Simulation summary

We ran DLPNO-CCSD(T)/CBS//B3LYP-D4 plus ωB97M-V/SMD solvation on the conversion of H2O2 and AlCl2(SbH2)(H2O) to H2O and AlCl2(OSbH2)(H2O) in an aqueous medium (undissociated solutes at 1 mol L⁻¹ in pure water, no explicit solvent molecules) (remark: checked against only a few measurements) and found that its reaction free energy at 25 °C is -447.5 kJ mol⁻¹.
When the conversion of H3PO4 and Hf(OH)3(OHfF3) to P(O)(OH)2(OHfF3) and Hf(OH)4 in an aqueous medium (undissociated solutes at 1 mol L⁻¹ in pure water, no explicit solvent molecules) is calculated with PBE0-D3(BJ)/SMD//B3LYP-D4 (remark: checked against only a few measurements), the reaction free energy at 25 °C is 2.7 kJ mol⁻¹.